Calculated properties

[r²SCAN] Si2N2O (space group Cmc21), N on O's site next to O on N's site, charge 0, C1 symmetry, local vibrational mode: the 2nd highest of 2, in a phonon gap (remark: may lie within the host's longitudinal optical band): kinetic energy distribution (KED) fraction for one silicon atom 1.63 Å from the defect's nitrogen = 0.20, kinetic energy distribution (KED) fraction for one silicon atom 1.59 Å from the defect's nitrogen = 0.19, mode kinetic energy fraction on the defect O = 0.14, mode kinetic energy fraction on the defect N = 0.09, kinetic energy distribution (KED) fraction for one silicon atom 1.73 Å from the defect's oxygen = 0.03